DFT results

1. C13H10Cl2O3S (P-1): r²SCAN+rVV10 elastic constant (C11) 21.2 GPa, elastic constant (C12) 8.5 GPa, elastic constant (C13) 10.2 GPa, elastic constant (C22) 23.1 GPa, elastic constant (C23) 9.2 GPa, elastic constant (C33) 15.3 GPa